## Zn15PdTe15 (No. 31)
DFT-r2SCAN results
shear modulus μ: 23 GPa
E-modulus: 60 GPa